First-principles data

Compound; Space group; Case; Method; Remark; Result
AgCl6K2V(10-10); P-3m1, no. 164; 11.9 Å film; r2SCAN; -; valence band maximum below the vacuum level 5.31 eV
gamma-copper molybdate; -; -; HSE06; -; ΔE_f -1.51 eV atom⁻¹
Al2BaS2Se2; Cccm, no. 66; As_S, 1 in 8; mBEEF; doubtful: it includes the strain energy of another functional's geometry; energy of substitution 2.96 eV
PdNiIn3; P-3m1; -; PBEsol; -; computed bandgap 0.00 eV
Pt4Sc5Zn; P4/mmm, no. 123; -; PBEsol; -; near-Fermi-level density of states (DOS, window half-width ≈ 0.4 eV) 0.636 states/eV per atom
α-germanium telluride; -; Cr_Ge, 3.7% Cr; Hartree-Fock; -; "net spin magnetization integrated over the cell 4 Bohr magnetons; largest atomic spin magnetic moment 3.807 Bohr magnetons"
Ge3Ni2Zr2; P21/m, no. 11; Mn_Ni, 1 in 8; r2SCAN; -; near-Fermi-level density of states (DOS, window half-width ≈ 0.4 eV) 0.424 states/eV per atom
AlGaIn6N8; P3m1, no. 156; Va_N (q = 0) (site 3 of 4), 32-atom cell, from the pure elements; PET-OMat-S (machine-learned potential); -; formation energy E_f 1.27 eV
GaNi2Si; P4/mmm, no. 123; -; HSE06; -; computed bandgap 0.00 eV
VW; P4/nmm; (001) surface, 12.2 Å film; rev-vdW-DF2; -; E_vac − E_F 4.39 eV
Mo2O10RuV; P4, no. 75; Va_O (q = 0) (next to 2 Ru), 28-atom cell; PBEsol; -; "near-Fermi-level density of states (DOS, window half-width ≈ 0.4 eV) 0.334 states/eV per atom; DOS spin polarization near E_F 35.71 %; net spin magnetization integrated over the cell 2.767 Bohr magnetons; largest atomic spin magnetic moment 0.508 Bohr magnetons"
BiMg6Sn5; C2/m, no. 12; Va_Sn (q = 0) (site 1 of 3), 24-atom cell, from the pure elements; PBEsol; -; formation energy E_f 0.76 eV
GeN2Ti3; P63/mmc, no. 194; Va_Ge (q = 0), 48-atom cell; PBEsol; -; near-Fermi-level density of states (DOS, window half-width ≈ 0.4 eV) 0.500 states/eV per atom
Fe4Zn3; -; (001) surface slab, about 10 Å thick ({100} on the underlying cubic axes); HSE06; -; computed bandgap 0.00 eV
Cd4S4SeSn(11-20); R3m, no. 160; 5.8 Å film; HSE06; doubtful: the cell's symmetry or starting geometry may have kept it from a lower structure; electron affinity χ 4.48 eV
SrCaTe4; P4/nbm; -; PET-MAD-S 1.6 (machine-learned potential); -; ΔE_f -1.31 eV atom⁻¹
HfTi2Sb; P21/m; -; PBEsol; -; near-Fermi-level density of states (DOS, window half-width ≈ 0.4 eV) 0.783 states/eV per atom
AgCu3In; P-1, no. 2; Va_Cu (q = 0) (site 1 of 4), 30-atom cell; PBEsol; -; near-Fermi-level density of states (DOS, window half-width ≈ 0.4 eV) 0.306 states/eV per atom
Mn2Au10AlIn; I4/mmm; -; r2SCAN; -; "near-Fermi-level density of states (DOS, window half-width ≈ 0.4 eV) 0.338 states/eV per atom; DOS spin polarization near E_F -14.18 %; largest atomic spin magnetic moment 4.359 Bohr magnetons"
AgCs3F4(100); Immm, no. 71; 8.1 Å film; HSE06; -; valence band maximum below the vacuum level 4.38 eV
CuIn4; P4/nbm, no. 125; -; r2SCAN; doubtful; ΔE_f -0.01 eV atom⁻¹
ZrSi2C3; Pmm2; neutral C vacancy (site 3 of 4), 48-atom cell, from the pure elements; HSE06; doubtful: it includes the strain energy of another functional's geometry; formation energy E_f 0.11 eV
Co5CuNi(11-20); R3m, no. 160; 6.1 Å film; PET-OMat-S (machine-learned potential); -; surface energy σ 2.35 J/m^2
CoCu7Pd; Imm2, no. 44; -; EAM (force field); -; "transverse acoustic velocity v_T in polycrystalline form 2.087 km s⁻¹; Debye characteristic temperature from elastic data 304.3 K"